First-principles data

## Sn₄CoLa₂ (Amm2), wavelength: 633, thickness: 10
r2SCAN, for the best-conducting or the mean polarisation results
remark: above a zero of ε1 at 0.53 eV that is too damped to count
energy of the lowest plasmon for the best-conducting or the mean polarisation: 13.18 eV